Simulation summary

Mo2C in Pbcn, No. 60, dissolved Mg, rich limits set by the pure elements or spontaneous vacancies, ignoring other compounds by optB86b-vdW on r2SCAN geometries (remark: not checked against measurements) -> Q_int (equilibrium, Mo-rich, from the most stable site) 5.57 eV, Q_int (equilibrium, C-rich, from the most stable site) 5.85 eV
VN in P-6m2, No. 187, dissolved Sn, rich limits set by the pure elements or spontaneous vacancies, ignoring other compounds by r2SCAN meta-GGA (remark: not checked against measurements) -> Q_int (equilibrium, V-rich, from the most stable site) 11.09 eV, Q_int (equilibrium, N-rich, from the most stable site) 13.80 eV
Ni3Si in Pm-3m, dissolved Nb, rich limits set by the pure elements or spontaneous vacancies, ignoring other compounds by PBEsol on r2SCAN geometries (remark: not checked against measurements; a lower, disordered structure isn't counted; this route is in doubt) -> Q_int (equilibrium, Ni-rich, from the most stable site) 7.14 eV, Q_int (equilibrium, Si-rich, from the most stable site) 5.65 eV
Nb2N in P-31m, No. 162, dissolved Na, rich limits set by the pure elements or spontaneous vacancies, ignoring other compounds by PBEsol on r2SCAN geometries (remark: not checked against measurements) -> Q_int (equilibrium, Nb-rich, from the most stable site) 5.54 eV, Q_int (equilibrium, N-rich, from the most stable site) 7.14 eV
TiSi in Pnma, No. 62, dissolved Ge, rich limits set by the pure elements or spontaneous vacancies, ignoring other compounds by RPBE on r2SCAN geometries (remark: not checked against measurements) -> Q_int (equilibrium, Ti-rich, from the most stable site) 6.90 eV, Q_int (equilibrium, Si-rich, from the most stable site) 5.42 eV
TaSi2 in P6_222, No. 180, dissolved Ga, rich limits set by the pure elements or spontaneous vacancies, ignoring other compounds by optB86b-vdW on r2SCAN geometries (remark: not checked against measurements) -> Q_int (equilibrium, Ta-rich, from the most stable site) 5.23 eV, Q_int (equilibrium, Si-rich, from the most stable site) 4.55 eV
RuSi in Pm-3m, No. 221, dissolved Nb, rich limits set by the pure elements or spontaneous vacancies, ignoring other compounds by PBEsol on r2SCAN geometries (remark: not checked against measurements; this route is in doubt) -> Q_int (equilibrium, Ru-rich, from the most stable site) 9.02 eV, Q_int (equilibrium, Si-rich, from the most stable site) 9.47 eV
NbN in P-6m2, No. 187, dissolved Os, rich limits set by the pure elements or spontaneous vacancies, ignoring other compounds by RPBE on r2SCAN geometries (remark: not checked against measurements) -> Q_int (equilibrium, Nb-rich, from the most stable site) 8.14 eV, Q_int (equilibrium, N-rich, from the most stable site) 10.05 eV
WN in Pm-3m, No. 221, dissolved Sn, rich limits set by the pure elements or spontaneous vacancies, ignoring other compounds by RPBE on r2SCAN geometries (remark: not checked against measurements; this route is in doubt) -> Q_int (equilibrium, W-rich, from the most stable site) 5.85 eV, Q_int (equilibrium, N-rich, from the most stable site) 6.32 eV
Ti2N in P4_2/mnm, No. 136, dissolved Re, rich limits set by the pure elements or spontaneous vacancies, ignoring other compounds by PBEsol on r2SCAN geometries (remark: not checked against measurements; a lower, disordered structure isn't counted; this route is in doubt) -> Q_int (equilibrium, Ti-rich, from the most stable site) 4.44 eV, Q_int (equilibrium, N-rich, from the most stable site) 6.65 eV
Ti in P6_3/mmc, No. 194, dissolved Cr by optB86b-vdW on r2SCAN geometries (remark: the same calculation in r2SCAN missed its lab check; this route is in doubt) -> equilibrium activation enthalpy of interstitial diffusion, with its most stable site as the zero of energy 1.17 eV
W in Pm-3n, No. 223, dissolved Ir by PBEsol on r2SCAN geometries (remark: the same calculation in r2SCAN missed its lab check) -> equilibrium activation enthalpy of interstitial diffusion, with its most stable site as the zero of energy 7.91 eV
MoN in Pnma, dissolved Nb, rich limits set by the pure elements or spontaneous vacancies, ignoring other compounds by optB86b-vdW on r2SCAN geometries (remark: not checked against measurements; the perfect host can distort, which makes this less sure; this route is in doubt) -> Q_int (equilibrium, Mo-rich, from the most stable site) 10.62 eV, Q_int (equilibrium, N-rich, from the most stable site) 11.69 eV
TiB2 in P6/mmm, No. 191, dissolved Au, rich limits set by the pure elements or spontaneous vacancies, ignoring other compounds by optB86b-vdW on r2SCAN geometries (remark: not checked against measurements; may not be converged with the cell's size; this route is in doubt) -> Q_int (equilibrium, Ti-rich, from the most stable site) 8.75 eV, Q_int (equilibrium, B-rich, from the most stable site) 9.76 eV
TiSi2 in Cmcm, No. 63, dissolved Cr, rich limits set by the pure elements or spontaneous vacancies, ignoring other compounds by optB86b-vdW on r2SCAN geometries (remark: not checked against measurements) -> Q_int (equilibrium, Ti-rich, from the most stable site) 4.68 eV, Q_int (equilibrium, Si-rich, from the most stable site) 4.76 eV
Mo3Si in Pm-3n, No. 223, dissolved Sb, rich limits set by the pure elements or spontaneous vacancies, ignoring other compounds by r2SCAN meta-GGA (remark: not checked against measurements) -> Q_int (equilibrium, Mo-rich, from the most stable site) 10.34 eV, Q_int (equilibrium, Si-rich, from the most stable site) 9.02 eV